- rhombohedral Pb4S3Se (R-3m), +4.5% shear, axes [1-100] and [0001]: PBE nearest-neighbor distance averaged over all atoms 2.987 Å, shortest S nearest-neighbour distance 2.976 Å, maximum distance from S to its first-shell neighbors 3.076 Å
- GeSe, nanosheet, biaxial in-plane strain ε = -1.5%: PBEsol nearest-neighbor distance averaged over all atoms 2.515 Å, separation of the outermost nuclei along the surface normal 2.686 Å, shortest Se nearest-neighbour distance 2.515 Å, maximum distance from Se to its first-shell neighbors 2.661 Å
- orthorhombic ZrPtSi (Pnma), +1.8% shear, axes [001] and [010]: PBE nearest-neighbor distance averaged over all atoms 2.574 Å, shortest Zr nearest-neighbour distance 2.765 Å, maximum distance from Zr to its first-shell neighbors 3.503 Å
- TaTe4 (P4/mcc), -3.6% biaxial strain in the (001) plane, other dimensions held: PBEsol nearest-neighbor distance averaged over all atoms 2.840 Å, shortest Te nearest-neighbour distance 2.840 Å, maximum distance from Te to its first-shell neighbors 3.224 Å
- ScInAlN3 (Imm2), -1.5% uniaxial strain along [100], other dimensions held: PBE nearest-neighbor distance averaged over all atoms 2.124 Å, shortest Sc nearest-neighbour distance 2.140 Å, maximum distance from Sc to its first-shell neighbors 2.311 Å
- TiSSe, nanosheet: PBE nearest-neighbor distance averaged over all atoms 2.461 Å, separation of the outermost nuclei along the surface normal 3.208 Å, lattice parameter along the a axis 3.464 Å, b-axis lattice constant 18.06 Å, ⟨dNN⟩ (Ti site, 6-fold coordination) 2.498 Å
- SnBiSbTe4, nanosheet, biaxial in-plane strain ε = +1.5%: PBE nearest-neighbor distance averaged over all atoms 3.119 Å, separation of the outermost nuclei along the surface normal 11.06 Å, shortest Bi nearest-neighbour distance 3.088 Å, maximum distance from Bi to its first-shell neighbors 3.307 Å
- trigonal TiMo3N4 (P-3m1), +2% equibiaxial strain in (0001), other strain components zero: LDA nearest-neighbor distance averaged over all atoms 2.147 Å, shortest Ti nearest-neighbour distance 2.171 Å, maximum distance from Ti to its first-shell neighbors 2.171 Å
- rhombohedral ScInO3 (R3c), lattice parameters set to ScBiO3 values: r2SCAN nearest-neighbor distance averaged over all atoms 2.194 Å, ⟨dNN⟩ (In site, 6-fold coordination) 2.287 Å
- hexagonal SrNi5 (P6/mmm), lattice parameters set to LaNi5 values: PBEsol nearest-neighbor distance averaged over all atoms 2.491 Å, ⟨dNN⟩ (Sr site, 18-fold coordination) 3.045 Å
- orthorhombic NbVO4 (Pmn21), +2.25% [010] uniaxial strain, lateral dimensions fixed: PBEsol nearest-neighbor distance averaged over all atoms 1.924 Å, shortest Nb nearest-neighbour distance 1.866 Å, maximum distance from Nb to its first-shell neighbors 2.210 Å
- monoclinic Al4B3P7 (Cm), +1% equibiaxial strain in (001), other strain components zero: PBE nearest-neighbor distance averaged over all atoms 2.125 Å, shortest Al nearest-neighbour distance 2.307 Å, maximum distance from Al to its first-shell neighbors 2.431 Å
- monoclinic AuZnGaAs2 (P2/m), lattice parameters set to AgZnGaAs2 values: PBE nearest-neighbor distance averaged over all atoms 2.665 Å, ⟨dNN⟩ (Au site, 8-fold coordination) 2.810 Å
- trigonal MgZn3O4 (P3m1), +2% equibiaxial strain in (0001), other strain components zero: r2SCAN nearest-neighbor distance averaged over all atoms 2.001 Å, shortest Zn nearest-neighbour distance 2.003 Å, maximum distance from Zn to its first-shell neighbors 2.012 Å
- monoclinic Y2AlGaN4 (Pm), lattice parameters set to In2AlGaN4 values: PBE nearest-neighbor distance averaged over all atoms 1.976 Å, ⟨dNN⟩ (Y site, 4-fold coordination) 2.184 Å
- Mo6NiTe8 (R-3), on the lattice of Mo6NiSe8: PBEsol nearest-neighbor distance averaged over all atoms 2.522 Å, ⟨dNN⟩ (Te site, 4-fold coordination) 2.626 Å
- hexagonal Zr5Sn3O (P63/mcm), +4.5% shear, axes [0001] and [1-100]: r2SCAN nearest-neighbor distance averaged over all atoms 2.657 Å, shortest Sn nearest-neighbour distance 2.905 Å, maximum distance from Sn to its first-shell neighbors 3.762 Å
- Hf2ZrS6, nanosheet: PBEsol nearest-neighbor distance averaged over all atoms 2.533 Å, separation of the outermost nuclei along the surface normal 2.903 Å, lattice parameter along the a axis 3.609 Å, b-axis lattice constant 18.75 Å, ⟨dNN⟩ (Zr site, 6-fold coordination) 2.547 Å
- SnO, sheet: LDA (remark: doubtful: the cell may not be fully relaxed) nearest-neighbor distance averaged over all atoms 2.118 Å, shortest O nearest-neighbour distance 2.118 Å
- CoBiSbTe4, nanosheet: PBE nearest-neighbor distance averaged over all atoms 2.864 Å, separation of the outermost nuclei along the surface normal 10.60 Å, lattice parameter along the a axis 4.140 Å, ⟨dNN⟩ (Co site, 6-fold coordination) 2.696 Å
- monoclinic NaSb (P21/c), -2.4% equibiaxial strain in (100), other strain components zero: r2SCAN nearest-neighbor distance averaged over all atoms 3.009 Å, shortest Na nearest-neighbour distance 3.165 Å, maximum distance from Na to its first-shell neighbors 3.589 Å
- Mg2SnSe6O, nanosheet: PBE nearest-neighbor distance averaged over all atoms 2.402 Å, separation of the outermost nuclei along the surface normal 3.752 Å, lattice parameter along the a axis 6.919 Å, average distance from the O site to the atoms in its nearest-neighbour shell 1.984 Å
- monoclinic In2GaAlSb4 (Cm), +4.5% equibiaxial strain in (001), other strain components zero: PBE nearest-neighbor distance averaged over all atoms 2.811 Å, shortest Al nearest-neighbour distance 2.743 Å, maximum distance from Al to its first-shell neighbors 2.820 Å
- InS, nanosheet: PBEsol nearest-neighbor distance averaged over all atoms 2.517 Å, separation of the outermost nuclei along the surface normal 5.157 Å, lattice parameter along the a axis 3.842 Å, ⟨dNN⟩ (S site, 3-fold coordination) 2.517 Å
- tetragonal RuIrCo2 (P4/mmm), lattice parameters set to TaIrCo2 values: PBEsol nearest-neighbor distance averaged over all atoms 2.612 Å, ⟨dNN⟩ (Ru site, 12-fold coordination) 2.618 Å
- tetragonal WMoNbO9 (P4mm), lattice parameters set to WMoIrO9 values: PBEsol nearest-neighbor distance averaged over all atoms 1.854 Å, ⟨dNN⟩ (Nb site, 6-fold coordination) 1.929 Å
- SbI3Cl8 (P-1), +1% uniaxial strain along [100], other dimensions held: PBE+D3(BJ) nearest-neighbor distance averaged over all atoms 2.448 Å, shortest I nearest-neighbour distance 2.386 Å, maximum distance from I to its first-shell neighbors 2.919 Å
- monoclinic PdNiSi2 (P21/m), +1.5% equibiaxial strain in (001), other strain components zero: PBEsol nearest-neighbor distance averaged over all atoms 2.347 Å, shortest Pd nearest-neighbour distance 2.447 Å, maximum distance from Pd to its first-shell neighbors 2.855 Å
- Nb4CN3 (Pmm2), +1.12% shear strain between [100] and [001]: PBE nearest-neighbor distance averaged over all atoms 2.199 Å, shortest C nearest-neighbour distance 2.185 Å, maximum distance from C to its first-shell neighbors 2.230 Å
- WSe2, nanosheet, biaxial in-plane strain ε = +1.2%: PBE nearest-neighbor distance averaged over all atoms 2.564 Å, separation of the outermost nuclei along the surface normal 3.756 Å, shortest W nearest-neighbour distance 2.532 Å, maximum distance from W to its first-shell neighbors 2.827 Å
- rutile WO2 (P42/mnm): LDA (remark: doubtful) nearest-neighbor distance averaged over all atoms 1.958 Å
- Hf2SnS6, sheet: PBEsol nearest-neighbor distance averaged over all atoms 2.514 Å, separation of the outermost nuclei along the surface normal 3.116 Å, lattice parameter along the a axis 3.608 Å, b-axis lattice constant 18.91 Å, ⟨dNN⟩ (Sn site, 6-fold coordination) 2.572 Å